Computed values

Compound, Symmetry, Functional, Result
SrCo2P4, I4/mmm, r2SCAN, occupation n_3d per Co atom 8.0; DOS-weighted average of E − EF over occupied Co 3d states -2.30 eV; occupation n_3p per P atom 3.7; DOS-weighted average of E − EF over occupied P 3p states -4.72 eV
ScAsTe, P4/nmm, r2SCAN, interband ε2 at 0.5 eV 40; interband ε2 at 0.75 eV 21; interband ε2 at 1 eV 16; interband ε2 at 1.25 eV 17; interband ε2 at 1.5 eV 9.0; interband ε2 at 2 eV 15
Ta2Ni3B2, Cmmm, r2SCAN, lightness in the CIE L*a*b* color space 79; colour parameter a* 3; b* 3; CIELAB chroma 4
Ti2MoGa, P4/mmm, r2SCAN, interband ε2 at 3 eV 22; interband ε2 at 5 eV 11